{"formula": "Au5InSb2", "sg": "P21/m", "xc": "r²SCAN", "shortest Au–Au bond length [Å]": 2.71, "dNN(Au–Sb) [Å]": 2.81, "dNN(Au–In) [Å]": 2.87}
{"formula": "La6Rh2Sn", "sg": "C2/m", "xc": "r²SCAN", "dNN(La–Rh) [Å]": 2.53, "dNN(La–Sn) [Å]": 3.42}
{"formula": "BaCdPuO5", "sg": "C2/c", "xc": "r²SCAN", "dNN(Pu–O) [Å]": 1.95, "dNN(Cd–O) [Å]": 2.13, "dNN(Ba–O) [Å]": 2.71}
{"formula": "RbPbGaTe3", "sg": "Cmcm", "xc": "r²SCAN+rVV10", "dNN(Ga–Te) [Å]": 2.60, "dNN(Pb–Te) [Å]": 3.17, "dNN(Rb–Te) [Å]": 3.68}
{"formula": "La5Zn", "sg": "C2/m", "xc": "r²SCAN", "dNN(La–Zn) [Å]": 3.18, "shortest La–La bond length [Å]": 3.56}
{"formula": "Cu2FeSe4", "sg": "Imma", "xc": "r²SCAN", "dNN(Cu–Se) [Å]": 2.36, "dNN(Fe–Se) [Å]": 2.43}
{"formula": "Ti2IBrCl2", "sg": "Pmn21", "xc": "r²SCAN+U+rVV10", "dNN(Ti–Cl) [Å]": 2.56, "dNN(Ti–Br) [Å]": 2.71, "dNN(Ti–I) [Å]": 2.89}
{"formula": "(O2)ZrF5", "sg": "Cmmm", "xc": "r²SCAN+rVV10", "shortest O–O bond length [Å]": 1.14, "dNN(Zr–F) [Å]": 2.06}